Calculated properties

PdSi3 in I-4m2, No. 119 | r2SCAN | E_f -0.22 eV per atom
NiPdGe in Pnma, No. 62 | r2SCAN | crystal density 9.82 g/cc | formation energy ΔE_cp relative to the most competing phases 26 meV/atom | atomisation energy per atom 4.62 eV per atom | density of states at the Fermi level 0.20 per eV per atom [experimental value: NiPdGe (PbFCl type, P4/nmm): density 9.74 g/cm³ (X-ray density, X-ray diffraction)]
Ti2Nb7WSe16 in P-6m2, No. 187 | r²SCAN+rVV10 (remark: the magnetic order is undecided) | net spin moment 0.06 μB/atom
Ni5Pd30B4 in I4/m, No. 87 | PBEsol (remark: the magnetic order is undecided) | largest atom-resolved magnetic moment 0.89 Bohr magnetons | saturation magnetization 0.16 T | modulus of the electron spin polarization P(E_F) 51 % | energy gain of the FM state over the most stable alternative spin configuration 2 meV per magnetic atom
AgHg3Si2OF13 in R3m | an optimally tuned hybrid (PBE-based) | tuned SR EXX fraction 48.4 % | ⟨r²⟩ − ⟨r⟩² of the Wannier function used for tuning 0.68 Å²
LaMg2GaO5 in Cmcm | r2SCAN | computed band-gap energy 4.14 eV
antimony monoiodide in P2_1/m, No. 11, spin-unpolarized | r²SCAN+rVV10 | mean atomic volume 40.2 Å³ per atom
Ca2TiReO6 in P21/c | r2SCAN | largest atom-resolved magnetic moment 1.26 Bohr magnetons | saturation magnetization 0.00 T | energy gain of the FM state over the most stable alternative spin configuration -103 meV per magnetic atom
RuNb2O5 in Cm, No. 8 | r2SCAN | computed band-gap energy 0.00 eV
Zr5Co2Pd13 in P4/m | r2SCAN | crystal density 10.42 g/cc | formation energy ΔE_cp relative to the most competing phases 65 meV/atom | atomisation energy per atom 5.26 eV per atom | density of states at the Fermi level 0.23 per eV per atom
Li8Mn3Si4O15 in Cm, No. 8 | HSE06 (remark: the magnetic order is undecided) | largest atom-resolved magnetic moment 3.90 Bohr magnetons | saturation magnetization 0.18 T | energy gain of the FM state over the most stable alternative spin configuration -182 meV per magnetic atom
GaAlGeO5 in Pnnm | r2SCAN | mean atomic volume 11.8 Å³ per atom